DFT results

r2SCAN gives Ti2NbV2B6 [Cmmm] an average imaginary part of the interband relative permittivity (800–2500 nm) of 39.

r2SCAN predicts that Zr2TeSe2 [C2/c] has an average imaginary part of the interband relative permittivity (800–2500 nm) of 17.